[PBE+D3(BJ)] AgNO₂ in Imm2, two-dimensional (2D) nanosheet, 5 layers thick: cleavage energy = 0.35 J/m^2